Ti (Fm-3m) by EAM (force field) → shear modulus (Hill average) 34.03 GPa, Young's modulus (Hill average) 91.55 GPa, elastic constant C11 119.9 GPa, elastic constant C12 87.84 GPa, elastic constant C44 56.00 GPa; vs observed: Ti (alpha, hcp, P63/mmc): shear modulus 44 GPa (commercially pure); Ti (hcp, P63/mmc): Young's modulus 117 GPa
MnInAl (Fmmm, No. 69) by PET-OMat-S (machine-learned potential) → shear modulus (Hill average) 51.32 GPa, Young's modulus (Hill average) 128.3 GPa
CSi9 (R3m, No. 160) by PET-OMat-S (machine-learned potential) → shear modulus (Hill average) 59.06 GPa, Young's modulus (Hill average) 146.3 GPa, elastic constant C11 163.3 GPa, elastic constant C12 52.22 GPa, elastic constant C13 49.55 GPa, elastic constant C33 213.8 GPa
WZrGe2Si2 (Amm2, No. 38) by PET-OMAD-S (machine-learned potential) → shear modulus (Hill average) 94.23 GPa, Young's modulus (Hill average) 235.2 GPa, Poisson's ratio (Hill average) 0.248, longitudinal speed of sound in a polycrystal 5.733 km/s, transverse speed of sound in a polycrystal 3.318 km/s, elastic Debye temperature 440.6 K
perovskite rubidium trifluoromanganate (Pm-3m, No. 221) by LDA+U → shear modulus (Hill average) 33.50 GPa, Young's modulus (Hill average) 87.60 GPa, largest spin moment on one atom 4.600 μB, Poisson's ratio (Hill average) 0.307, longitudinal speed of sound in a polycrystal 5.132 km/s, transverse speed of sound in a polycrystal 2.706 km/s; vs observed: shear modulus 34.1 GPa (cubic perovskite, 295 K, Hill average of single-crystal elastic constants, ultrasonic pulse), Poisson's ratio 0.284 (cubic perovskite, 300 K, Hill average of measured single-crystal elastic constants, ultrasonic pulse), longitudinal speed of sound 5.109 km/s (perovskite (cubic), 295 K, Hill average from single-crystal constants, ultrasonic pulse), transverse speed of sound 2.811 km/s (perovskite (cubic), 295 K, Hill average from single-crystal constants, ultrasonic pulse)
ordered GeS0.5Se0.5 (R-3m, No. 166) by PET-OMAD-S (machine-learned potential) → shear modulus (Hill average) 35.04 GPa, Young's modulus (Hill average) 89.29 GPa, elastic constant C11 110.6 GPa, elastic constant C12 33.72 GPa, elastic constant C13 53.13 GPa, elastic constant C33 91.09 GPa
Ag3Al5 (Amm2, No. 38) by PET-OMat-S (machine-learned potential) → shear modulus (Hill average) 24.77 GPa, Young's modulus (Hill average) 67.30 GPa
ReNi4 (I4/m, No. 87) by DFT-PBEsol → shear modulus (Hill average) 126.5 GPa, Young's modulus (Hill average) 329.1 GPa, elastic constant C11 404.2 GPa, elastic constant C12 194.2 GPa, elastic constant C13 224.8 GPa, elastic constant C33 378.6 GPa
ScCu2GaO4 (C2/m, No. 12) by SevenNet-l3i5+D3(BJ) (machine-learned potential) → shear modulus (Hill average) 46.05 GPa, Young's modulus (Hill average) 125.1 GPa, Poisson's ratio (Hill average) 0.358, longitudinal speed of sound in a polycrystal 6.239 km/s, transverse speed of sound in a polycrystal 2.933 km/s, elastic Debye temperature 431.0 K
Ga2AlAs3 (I-4m2, No. 119) by SevenNet-l3i5 (machine-learned potential) → shear modulus (Hill average) 29.51 GPa, Young's modulus (Hill average) 76.34 GPa, elastic constant C11 105.8 GPa, elastic constant C12 31.08 GPa, elastic constant C13 47.97 GPa, elastic constant C33 88.66 GPa
Pt6SiGe2 (P-6, No. 174) by PET-OMat-S (machine-learned potential) → shear modulus (Hill average) 22.78 GPa, Young's modulus (Hill average) 65.55 GPa, elastic constant C11 206.1 GPa, elastic constant C12 191.1 GPa, elastic constant C13 155.6 GPa, elastic constant C33 201.8 GPa
ordered HgSe0.2Te0.8 (R3m, No. 160) by PET-OMAD-S (machine-learned potential) → shear modulus (Hill average) 11.38 GPa, Young's modulus (Hill average) 31.33 GPa, elastic constant C11 62.37 GPa, elastic constant C12 34.43 GPa, elastic constant C13 29.51 GPa, elastic constant C33 67.49 GPa
magnesium monoxide (MgO) (P4_2/mnm, No. 136) by DFT-PBEsol → shear modulus (Hill average) 33.63 GPa, Young's modulus (Hill average) 91.56 GPa, elastic constant C11 117.3 GPa, elastic constant C12 97.37 GPa, elastic constant C13 97.15 GPa; vs observed: MgO (Fm-3m): Young's modulus 310 GPa (ceramic, 298 K); MgO (periclase, Fm-3m): shear modulus 130.8 GPa (298 K)
dicopper selenide (Cu2Se) (Pn-3m, No. 224) by DFT-r2SCAN → shear modulus (Hill average) 0.55 GPa, Young's modulus (Hill average) 1.65 GPa, elastic constant C11 59.43 GPa, elastic constant C12 58.01 GPa, elastic constant C44 0.47 GPa
KScPBr (R3m) by MACE-MPA-0 (machine-learned potential) → shear modulus (Hill average) 18.48 GPa, Young's modulus (Hill average) 47.49 GPa, elastic constant C11 65.26 GPa, elastic constant C12 24.95 GPa, elastic constant C13 22.02 GPa, elastic constant C33 62.70 GPa
ZrW2TiSi4 (Pmm2, No. 25) by PET-OMat-S (machine-learned potential) → shear modulus (Hill average) 48.89 GPa, Young's modulus (Hill average) 132.8 GPa, Poisson's ratio (Hill average) 0.358, longitudinal speed of sound in a polycrystal 5.220 km/s, transverse speed of sound in a polycrystal 2.451 km/s, elastic Debye temperature 327.4 K